Q: What does HSE06 give for CsSnSe3 (P-1)?
A: The calculated smallest direct band-gap energy E$_g$,dir is 2.13 eV and the calculated E$_g$^SOC is 1.88 eV.

Q: What does r2SCAN give for GaInO$_6$Zn$_3$ (R3m, rhombohedral)?
A: The calculated smallest direct band-gap energy E$_g$,dir is 1.56 eV.